r2SCAN+rVV10 predicts that orthorhombic SnMn<sub>2</sub>Te<sub>4</sub> in No. 62 has a total magnetic moment per atom of 0.0 μB/atom. DFT-HSE06 gives triclinic Ta<sub>7</sub>NdO<sub>19</sub> in No. 1 (remark: 4f moments left out) a total magnetic moment per atom of 0.0 μB/atom. DFT-HSE06 gives monoclinic TiSb<sub>2</sub>O<sub>5</sub> in No. 11 a total magnetic moment per atom of 0.0 μB/atom. DFT-r2SCAN gives CsRb3Ir4Ta4O24 in P312 (remark: the magnetic order is undecided) a total magnetic moment per atom of 0.0 μB/atom. DFT-r2SCAN predicts that tetragonal AlZn<sub>4</sub>O<sub>5</sub> in No. 82 has a total magnetic moment per atom of 0.0 μB/atom. r2SCAN+rVV10 gives orthorhombic CuTi<sub>3</sub>Hf<sub>2</sub>ScTe<sub>2</sub> in No. 38 a total magnetic moment per atom of 0.0 μB/atom. DFT-r2SCAN gives shandite-type Pb<sub>2</sub>Pd<sub>3</sub>S<sub>2</sub> a total magnetic moment per atom of 0.0 μB/atom. DFT-r2SCAN gives rock salt LiCl in No. 225 a total magnetic moment per atom of 0.0 μB/atom. PBE0 predicts that triclinic ErBO<sub>3</sub> in No. 2 (remark: 4f moments left out) has a total magnetic moment per atom of 0.0 μB/atom. DFT-r2SCAN gives ScMgAu2 in Fm-3m a total magnetic moment per atom of 0.0 μB/atom. r2SCAN+rVV10 predicts that monoclinic HgAg<sub>2</sub>GeTeSe<sub>3</sub> in No. 8 has a total magnetic moment per atom of 0.0 μB/atom. vdW-DF-cx gives Pb5BiTe6 in P-3m1 a total magnetic moment per atom of 0.0 μB/atom. DFT-r2SCAN predicts that trigonal WCrCoO<sub>6</sub> in No. 149 (remark: the magnetic order is undecided) has a total magnetic moment per atom of 0.3 μB/atom. DFT-r2SCAN gives cubic PdSbAs in No. 198 a total magnetic moment per atom of 0.0 μB/atom. r2SCAN+U+rVV10 predicts that ScCuRb2Cl6 in Fm-3m has a total magnetic moment per atom of 0.0 μB/atom. r2SCAN+rVV10 gives rhombohedral Th<sub>2</sub>SBr<sub>2</sub> in No. 166 a total magnetic moment per atom of 0.0 μB/atom.